Simulation summary

When scandium solute at the Σ3[1-10](112) symmetrical tilt grain boundary in body-centered cubic molybdenum (Mo substitutional site, 1.4 Å off the boundary plane, 1 solute/0.73 nm²) is calculated with DFT (r2SCAN) (remark: this method missed its lab check), the energy change on moving the solute from a substitutional site in bulk Mo to the segregation site is 0.09 eV.